Relaxed structures from a DFT study of the gas-phase oxidative addition Mo(C6H6)(CO)2 + CH3OH → MoH(C6H6)(CH3O)(CO)2

They can include metastable forms and fragments. Learned potentials proposed many of the starting structures.

A free molecule (9 C, 10 H, 1 Mo and 3 O atoms, singlet), relaxed in ωB97X-D3(BJ):
23
pbc="F F F"
Mo 0.36 0.302 -0.336
C -1.083 -1.997 -1.671
H -0.901 -2.608 -0.758
H -2.05 -2.324 -2.099
H -0.294 -2.274 -2.402
O -1.121 -0.63 -1.409
C 1.122 1.211 1.706
H 2.111 1.635 1.891
C 0.123 2.014 1.097
H 0.311 3.069 0.902
C -1.206 1.469 0.937
H -2.022 2.099 0.581
C -1.426 0.121 1.228
H -2.406 -0.31 1.015
C -0.354 -0.749 1.565
H -0.527 -1.813 1.721
C 0.929 -0.168 1.854
H 1.747 -0.799 2.203
C 0.309 1.432 -2.02
O 0.279 2.086 -2.954
C 1.686 -1.013 -1.063
O 2.505 -1.735 -1.408
H 1.908 0.983 -0.58

The reactants' complex (9 C, 10 H, 1 Mo and 3 O atoms, singlet), relaxed in ωB97X-D3(BJ):
23
pbc="F F F"
Mo 0.098 -0.222 -0.19
C -0.59 0.463 -2.199
H 0.008 0.508 -3.111
C -0.669 1.618 -1.345
H -0.158 2.543 -1.613
C -1.429 1.524 -0.153
H -1.445 2.373 0.536
C -2.106 0.336 0.208
H -2.676 0.278 1.135
C -2.01 -0.8 -0.667
H -2.504 -1.734 -0.391
C -1.334 -0.709 -1.908
H -1.29 -1.569 -2.578
C 1.819 -0.621 -1.06
O 2.782 -0.871 -1.655
C 0.271 -2.016 0.614
O 0.314 -3.097 1.023
C 1.898 0.066 2.48
H 2.362 0.718 3.237
H 1.213 -0.636 2.97
H 2.666 -0.504 1.935
O 1.106 0.847 1.573
H 1.674 1.505 1.158
